Calculated properties

compound, symmetry, case, method, result
monoclinic BiBaTe2F, C2/m, -, optB88-vdW, directional harmonic mean hole mass ⟨1/mh*⟩⁻¹ 2.075 m₀
tetragonal Pt3ReY2Si4, P-4m2, "+4.5% (001) biaxial strain, out-of-plane dimension fixed", hybrid DFT (HSE06), computed E_gap 0.00 eV
tetragonal Pt2Ni6La4SiGe7, I-42m, -, DFT (r2SCAN), computed E_gap 0.00 eV
trigonal Zn2PtY3, P-3m1, -, WC, density of states N(E) averaged over approximately EF ± 0.2 eV 0.598 states/eV per atom